Simulation summary

Within r2SCAN+rVV10, trimethylaluminium adsorbed on a full inhibitor layer of butanethiol (bound by BuSH → C4H9S* + ½ H2; 5.7 per nm²) on bare Ru(0001) (1.57 nm² cell) is found to have a smallest separation between an Al atom of the molecule and an H atom of an inhibitor of 2.41 Å, a h(Al) of the precursor above the uppermost heavy atom of the unperturbed layer of 2.3 Å and a Bader charge of the adsorbate of 0.01 e.

Within r2SCAN+rVV10, triethylaluminium adsorbed on a full inhibitor layer of butanethiol (bound by BuSH → C4H9S* + ½ H2; 5.9 per nm²), less one molecule per cell, on pristine Mo(110) (1.54 nm² surface unit cell) is found to have a smallest separation between an Al atom of the molecule and an H atom of an inhibitor of 2.30 Å, a h(Al) of the precursor above the uppermost heavy atom of the unperturbed layer of 2.4 Å and a Bader charge of the adsorbate of 0.01 e.